(CN)_Se in free-standing monolayer 2H-WSe2 | rev-vdW-DF2 (remark: not checked against measurements) | formation energy when neutral (from graphite, N2 gas and solid Se): 3.08 eV
La_W in free-standing monolayer 2H-WS2 | HSE06 (remark: not checked against measurements) | formation energy when neutral (from double-hcp La and bcc W): 2.74 eV
Ru_Mo in free-standing monolayer 2H-MoS2 | HSE06 (remark: a hybrid suits the metal reservoir poorly; a lower bound, as the guest's own compounds aren't counted; not checked against measurements) | neutral-state formation energy at Mo-rich chemical potentials, with hexagonal close-packed ruthenium as the Ru source: 2.83 eV | neutral-state formation energy at S-rich chemical potentials, with hexagonal close-packed ruthenium as the Ru source: -0.09 eV
titanium adatom on a free-standing trigonal-prismatic (2H) MoTe2 monolayer | HSE06 (remark: the same atoms are lower as another defect; not checked against measurements) | q = 0 formation energy w.r.t. hcp Ti: 2.70 eV
fluorine adatom on a free-standing trigonal-prismatic (2H) MoSe2 monolayer | r2SCAN+rVV10 (remark: not checked against measurements) | zero-charge defect formation energy, F2 gas reservoir: -0.72 eV
Sn on Se's site in free-standing monolayer 1T-PtSe2 | rev-vdW-DF2 (remark: not checked against measurements) | formation energy when neutral (from α-Sn and solid Se): 1.25 eV